DFT results

PBEsol gives the dilute limit of Sn doping in Rh₇Ir₃ (C2/m) a heat of solution of Sn on Ir's site of -0.86 eV, a heat of solution of Sn on Ir's site at saturation of 0.24 eV and a change of volume by one atom of Sn on Ir's site of 4.7 Å³.